Formula	Symmetry	Method	Result
α-Mg$_2$C$_3$	-	r²SCAN	electron mass (along a) 0.39 m_e; electron mass (along b) 0.71 m_e; electron mass (along c) 0.72 m_e
LaRbSiSe$_4$	#11	r2SCAN+rVV10	electron mass (along b) 0.63 m_e; electron mass (at 4° from a) 1.1 m_e; electron mass (at 4° from the normal to the ab plane) 7.5 m_e
Cs3RbCr2O8	P-3m1	r²SCAN	electron mass (in the ab plane) 6.3 m_e; electron mass (along c) 4.2 m_e
C26H38N4NiO4	P-1	r2SCAN+rVV10	electron mass (at 10° from [101]) 5.3 m_e; electron mass (at 14° from [10−1]) 8.2 m_e; electron mass (at 4° from the normal to the ac plane) 30 m_e
Sn$_3$K$_2$Cl$_8$	#12	r2SCAN+rVV10	electron mass (along b) 0.63 m_e; electron mass (at 7° from c) 0.91 m_e; electron mass (at 7° from the normal to the bc plane) 2.2 m_e
NiTe4O12	P1	r2SCAN+U	electron mass (at 3° from [011]) 0.49 m_e; electron mass (at 22° from [01−1]) 1.3 m_e; electron mass (at 9° from a) 1.8 m_e
CH$_3$NH$_3$SnBr$_3$	#6	r2SCAN+rVV10	electron mass (along b) 0.19 m_e; electron mass (at 9° from a) 0.59 m_e; electron mass (at 9° from the normal to the ab plane) 0.92 m_e
Sc(SH)S	Cmc21	r2SCAN+rVV10	electron mass (along c) 0.61 m_e; electron mass (along a) 1.5 m_e; electron mass (along b) 1.5 m_e
Co$_2$SeO$_3$Cl$_2$	#11	r2SCAN+U+rVV10	electron mass (along b) 7.8 m_e; electron mass (at 18° from the normal to the ab plane) 49 m_e
C$_{24}$H$_{26}$N$_6$O$_4$	#2	r2SCAN+rVV10	electron mass (at 5° from the normal to the bc plane) 4.1 m_e; electron mass (at 24° from b) 12 m_e; electron mass (at 10° from [01−1]) 18 m_e
C$_7$H$_6$ClNO$_5$	#4	r2SCAN+rVV10	electron mass (along c) 4.0 m_e; electron mass (along b) 4.4 m_e; electron mass (normal to the bc plane) 9.5 m_e
La2I5	P21/m	r2SCAN+rVV10	electron mass (along b) 0.95 m_e; electron mass (at 9° from [10−1]) 4.4 m_e; electron mass (at 22° from the normal to the bc plane) 5.3 m_e
PbNa$_3$CsO$_4$	#2	r²SCAN	electron mass (at 9° from [011]) 0.53 m_e; electron mass (across that direction) 0.50 m_e
Pu2H2I3Br	P3m1	r2SCAN+rVV10	electron mass (in the ab plane) 12 m_e
Bi$_2$YbCaK$_2$	#115	r2SCAN+rVV10	electron mass (in the ab plane) 0.35 m_e; electron mass (along c) 0.58 m_e
C4H5NO2S2	P212121	r2SCAN+rVV10	electron mass (along b) 4.3 m_e; electron mass (along c) 10 m_e; electron mass (along a) 24 m_e
PtCs$_2$Cl$_4$	#123	r2SCAN+rVV10	electron mass (in the ab plane) 0.79 m_e; electron mass (along c) 21 m_e
InSbI4	C2/m	r2SCAN+rVV10	electron mass (along b) 0.22 m_e; electron mass (at 23° from [10−1]) 0.81 m_e; electron mass (at 5° from [101]) 7.5 m_e
RuTl$_3$Br$_7$	#1	r2SCAN+rVV10	electron mass (at 8° from b) 1.0 m_e; electron mass (at 17° from the normal to the bc plane) 2.2 m_e
NbKFr$_2$Te$_4$	#121	r2SCAN+rVV10	electron mass (in the ab plane) 0.87 m_e; electron mass (along c) 1.0 m_e
WKCsS$_4$	#11	r2SCAN+rVV10	electron mass (along b) 0.97 m_e; electron mass (at 4° from the normal to the ab plane) 2.8 m_e; electron mass (at 4° from a) 10 m_e
ZnYCl$_5$	#15	r2SCAN+rVV10	electron mass (normal to the ab plane) 0.69 m_e; electron mass (along b) 0.88 m_e; electron mass (along a) 4.3 m_e
KLaTi2O6	C2/c	r²SCAN	electron mass (at 3° from c) 2.9 m_e; electron mass (along b) 10 m_e; electron mass (at 3° from the normal to the bc plane) 14 m_e
Cd$_3$Li$_2$Br$_8$	#12	r2SCAN+rVV10	electron mass (at 11° from c) 0.35 m_e; electron mass (across that direction) 0.32 m_e